Compound & Symmetry & Case & Theory & Calculated band gap E$_{g}$ [eV] \\
\hline
Pb$_{2}$SiO$_{4}$ (dilead silicate) & Pnma, no. 62 & at a pressure of 2.5 GPa & mTASK & 4.75 \\
CeNiAlSn$_{3}$ & Cmcm, no. 63 & - & DFT-HSE06 & 0.00 \\
PbSnCdSe3 & I4mm & on the lattice of PbSnZnSe3 & BEEF-vdW & 0.00 \\
Mg2Be3SSe4 & R3m & - & GW (G0W0 from r2SCAN) & 3.88 \\
ordered Nb$_{0.75}$Ta$_{0.25}$Mo & P4/mmm, no. 123 & - & rMS-RPBEl & 0.00 \\
La$_{2}$Fe$_{2}$O$_{3}$S$_{2}$ & I4/mmm, no. 139 & nonmagnetic calculation & MVS & 0.00 \\
WPdNi6 & P4/mmm & - & PBEsol+SOC & 0.00 \\
ordered SnSe$_{0.5}$Te$_{0.5}$ & Pmn2$_{1}$, no. 31 & +2.4% uniaxial strain parallel to [100] & TASK & 1.01 \\